HSE06 hybrid DFT predicts that silver aluminum selenide (R3m, #160) (remark: doubtful: it includes the strain energy of another functional's geometry) has an enthalpy of formation of -0.6 eV atom⁻¹. RPA@PBEsol gives Fe3Co (Cmmm, #65) (remark: doubtful: it includes the strain energy of another functional's geometry) an enthalpy of formation of 0.0 eV atom⁻¹. vdW-DF-C09 gives CrPd2Cu6 (C2/m, #12) (remark: doubtful: it includes the strain energy of another functional's geometry) an enthalpy of formation of 0.0 eV atom⁻¹. GGA-PBEsol gives TaW2Co (Fm-3m, #225) (remark: not the ground state) an enthalpy of formation of 0.2 eV atom⁻¹.